## trigonal HgMg2S2Te (space group P3m1, no. 156), [0001] axis strained uniaxially by -0.5%
PBEsol results
theoretical electronic band gap: 0.00 eV

## monoclinic Cd3Hg3SSe5 (space group Cm, no. 8)
TM results
theoretical electronic band gap: 0.00 eV